Computed values

## LuCuO2 [R-3m], +2% biaxial strain in the (10-10) plane, other dimensions held
DFT (r2SCAN) results
calculated smallest valence-to-conduction band gap at the same k-point: 3.014 eV

## AuLi4NI2 [Immm, no. 71]
PBEsol+U results
ΘD (elastic): 215.8 K

## lithium niobium sulfide (LiNbS3) [R3c, no. 161]
DFT (r2SCAN) results
remark: doubtful
static dielectric constant ε0: 49.0

## ordered Mg0.5Hg0.5Se [C2/m, no. 12]
hybrid DFT (HSE06) results
calculated electronic band gap: 1.76 eV

## barium gallium niobium oxide (Ba2GaNbO6) [Fm-3m, no. 225]
DFT (PBEsol) results
Voigt–Reuss–Hill shear modulus: 89.83 GPa
E_VRH: 228.4 GPa
C11: 255.7 GPa
C12: 122.1 GPa
C44: 109.5 GPa

## Mg3Zn2Sn intermetallic [P4/mmm, no. 123]
hybrid DFT (HSE06) results
lowest zone-centre optic mode frequency (negative when imaginary): 62.08 1/cm

## Pd2In3 intermetallic [P-3m1, no. 164]
PET-OMat-S (machine-learned potential) results
atomic volume: 20.8 Å^3/atom

## Zr4NiSn [I422]
r²SCAN+rVV10 results
atomic volume: 20.5 Å^3/atom

## cesium potassium tungsten fluoride (Cs2KWF6) [Fm-3m, no. 225]
DFT (PBEsol) results
remark: without LO-TO splitting
ω_max(Γ): 531 1/cm

## HfTiO4 [Pmn21]
DFT (PBEsol) results
atomic volume: 12.7 Å^3/atom

## ordered Na1.75Li0.25O [P-43m, no. 215]
DFT (PBEsol) results
maximum phonon frequency at Γ (simulation cell): 378.3 1/cm

## PtPdCo4 intermetallic [F-43m, no. 216]
AM05 results
total magnetic moment per atom: 1.29 μ_B/atom

## calcium niobium oxide (Ca2Nb2O7) [C2/m, no. 12]
DFT (r2SCAN) results
Voigt–Reuss–Hill shear modulus: 30.32 GPa
E_VRH: 82.03 GPa
Poisson's ratio (Hill): 0.353
speed of sound (longitudinal, polycrystalline): 6.126 km s⁻¹
polycrystalline shear wave velocity: 2.922 km s⁻¹

## ordered Sn3.5Ge1.5Pb [P3m1, no. 156]
PET-MAD-S 1.6 (machine-learned potential) results
bulk modulus: 43 GPa

## strontium gold silicide (SrAu2Si2) [I4/mmm, no. 139]
DFT (r2SCAN) results
E_form: -0.53 eV per atom

## PtRuAl2 intermetallic [Fm-3m, no. 225]
GAM results
density of states within about 0.2 eV of the Fermi energy: 0.323 states/eV per atom
average vF: 4.556 10⁵ m/s

## CaK2H3F [Immm, no. 71], +1% isotropic strain within the (001) plane
PET-MAD-S 1.6 (machine-learned potential) results
atomic volume: 19.8 Å^3/atom

## radium barium selenide (RaBaSe2) [R-3m, no. 166], using the RaSrSe2 cell parameters
SOGGA results
lowest zone-centre optic mode frequency (negative when imaginary): 74.75 1/cm

## Cd3MoN4 [Pmn21]
DFT (PBEsol) results
Voigt–Reuss–Hill shear modulus: 36.70 GPa
E_VRH: 100.4 GPa
Poisson's ratio (Hill): 0.368
speed of sound (longitudinal, polycrystalline): 5.087 km s⁻¹
polycrystalline shear wave velocity: 2.324 km s⁻¹

## cesium gold bromide (Cs2AuBr) [Cmcm, no. 63], using the Cs2AuCl cell parameters
hybrid DFT (HSE06) results
calculated smallest valence-to-conduction band gap at the same k-point: 1.107 eV

## gamma-MgH2 [Pbcn, no. 60], initially orthorhombic Pca2_1
hybrid DFT (HSE06) results
remark: doubtful: it includes the strain energy of another functional's geometry
E_form: -0.22 eV per atom
experiment: MgH2 (P42/mnm): formation enthalpy -75 kJ/mol (298 K)

## 1T-TiS2 [P-3m1, no. 164], [11-20] axis strained uniaxially by -2%
r²SCAN+D3(BJ) results
remark: without LO-TO splitting
ω_max(Γ): 388 1/cm

## AgBS2 [C2/m, no. 12]
TM results
remark: doubtful: it includes the strain energy of another functional's geometry
E_form: -0.17 eV per atom

## potassium lead fluoride (KPbF3) [Pmmn, no. 59]
DFT (r2SCAN) results
density: 4.929 g/cc
average nearest-neighbor distance: 2.290 angstrom
unit cell dimension a: 4.551 angstrom
cell length b: 5.852 angstrom
average bond length from Pb to its 4 closest atoms: 2.237 angstrom